PBEsol run on Ti3Ni13 (P4/mmm) finished: bulk modulus K = 218 GPa
HSE06 run on stannite Cu2ZnGeS4 (I-42m) finished: computed minimum direct band gap = 1.68 eV [measured: band gap = 2.25 eV (stannite, 300 K, direct)]
r2SCANh, of the electrons alone, at long wavelengths run on Sr6YAl(BO3)6 (R-3) finished: linear birefringence = 0.015, refractive index = 1.714
r2SCAN+U run on PbCuAsO4 (P-1) finished: heat of formation = -1.33 eV per atom
r2SCAN run on Ba2P2Se6 (P21/c) finished: mass density = 4.54 g/cm^3, E_hull (compound itself excluded from the hull) = -71 meV/atom, E_coh = 3.81 eV per atom
HSE06 run on Y3MoO6 (R-3) finished: largest site-resolved magnetic moment = 1.76 μ_B, volume magnetization μ0M = 0.00 T, energetic preference for ferromagnetism over the lowest-lying alternative ordering = -2 meV per magnetic atom
the Boltzmann equation for a metal (r2SCAN, scaled by Ziman's formula, with PBEsol's spin-orbit correction) run on Hf4C3N (Pm-3m) finished: electrical resistivity due to phonon scattering at 77 K in the Ziman approximation, using r2SCAN with any correction for spin-orbit interaction = 1.38 uOhm cm
r2SCAN run on cubic BaSnO3 finished: clamped-ion permittivity ε∞ computed with the r2SCAN functional = 4.31 [measured: electronic permittivity = 3.3 (single crystal, 298 K, flux-grown)]